1. ordered Ag<sub>3</sub>Ta<sub>0.5</sub>Nb<sub>0.5</sub>S<sub>4</sub> in P-4m2: r2SCAN+rVV10 and r2SCAN (remark: signs depend on the cell's orientation) piezoelectric constant e<sub>15</sub> -0.03 C/m2, piezoelectric constant e<sub>31</sub> -0.03 C/m2